Calculated properties

trigonal MgZn2Se3 in #156 was studied in PET-OMAD-S (machine-learned potential) (remark: without LO-TO splitting), where its highest Γ-point phonon frequency equals 305 1/cm.
Within r2SCAN meta-GGA, tetragonal TiPdIrAu in #119 (on the lattice of TiPdNiAu) (remark: without LO-TO splitting) is found to have a highest Γ-point phonon frequency of 254 1/cm.
trigonal Sc3Te2Se in #164 (-4.5% uniaxial strain along [0001]) was studied in r2SCAN meta-GGA, where its unit-cell parameter a equals 4.120 Å, its unit-cell parameter c equals 9.563 Å, its calculated density equals 5.540 g cm⁻³, its average nearest-neighbor distance equals 2.816 Å, its minimum distance from Se to its nearest neighbors equals 2.719 Å and its longest Se bond length in the first coordination shell equals 2.719 Å.
tetragonal ordered Hf0.5Ti1.5Cu in #99 was studied in DFT-LDA, where its ΔEf equals -0.12 eV/atom.
Within GGA-PBEsol, tetragonal MoIr in #123 (on the lattice of VIr) is found to have a density of states N(E) averaged over approximately EF ± 0.2 eV of 0.445 states/eV per atom and an average vF of 8.073 10⁵ m/s.
monoclinic Hf2Sn2Se5S3 in #8 was studied in rVV10, where its ΔEf equals -0.90 eV/atom.
monoclinic PbHgTeSe in #8 was studied in DFT-LDA (remark: doubtful: it relaxed to a cell whose proportions differ from the given one's by over 8%), where its calculated band gap Eg equals 0.67 eV.
cubic CdAuSn in #216 was studied in SevenNet-0 (machine-learned potential) (remark: without LO-TO splitting), where its highest Γ-point phonon frequency equals 92 1/cm.